Compound	Case	Theory	Remark	IP (surface with the higher vacuum level) [eV]	Ionization energy of the surface with the lower vacuum level [eV]	Electron affinity (EA) at the higher-vacuum-level face [eV]	Lower-vacuum-level-side electron affinity [eV]	Calculated energy band gap (counting any surface states) [eV]
a free-standing (010) film of 6 cation layers cut from monoclinic (P21/c) Hf0.5Zr0.5O2	Hf and Zr in alternate planes, with 2 NH3 taken up on each face per 27 Å² cell	r2SCAN+rVV10	not checked against measurements; sensitive to the arrangement of H; the k-mesh can miss a band edge	4.60	4.52	0.68	0.60	3.92
a free-standing (110) film of 8 cation layers cut from monoclinic (P21/c) HfO2	with 3 HCl taken up on each face per 38 Å² cell	r2SCAN+rVV10	not checked against measurements; some molecules are loosely bound and turn easily; sensitive to the arrangement of H; the k-mesh can miss a band edge	7.95	7.91	4.09	4.06	3.85